Simulation summary

At the r2SCAN molecular dynamics level, the recoil ejection of HfF from the surface of fluorinated m-HfO2(-111) (18.3 F/nm²) (single trajectory, E_recoil = 22.25 eV, HfF with its bridging ligands kicked collectively along the outward normal, 4 Hf–O + 3 Hf–F + 1 F–Hf bonds to the surface, Hf depth 2.72 Å below the top atom, cell area 1.31 nm², 0 K, leaving fragment = kicked atoms + ligands still attached − any lost) (remark: may be off, as the trajectory didn't conserve energy well) shows an E_kin,n of the outgoing fragment at 247.39 fs of 2.88 eV, an E_kin,n of the outgoing fragment at 285.38 fs of 1.64 eV, an E_kin,n of the outgoing fragment at 327 fs of 1.86 eV and an E_kin,n of the outgoing fragment at 367.49 fs of 1.56 eV.
According to r2SCAN molecular dynamics, the recoil ejection of Si from the surface of α-cristobalite SiO2(101) with Si–H at a density of 4.9 nm⁻² (kick along the outward normal to the Si atom, which has 4 Si-O bonds to the surface and lies 2.36 Å below the highest atom, 1.63 nm² cell at 0 K, one trajectory after a recoil of 30.41 eV, the departing fragment being the kicked atoms with any ligands that hung on them, less any that have broken away) has an E_kin,n of the outgoing fragment at 3.82 fs of 25.85 eV, an E_kin,n of the outgoing fragment at 8.07 fs of 20.43 eV, an E_kin,n of the outgoing fragment at 11.82 fs of 18.31 eV, an E_kin,n of the outgoing fragment at 16.7 fs of 14.16 eV, an E_kin,n of the outgoing fragment at 22.28 fs of 10.71 eV and an E_kin,n of the outgoing fragment at 28.88 fs of 7.34 eV.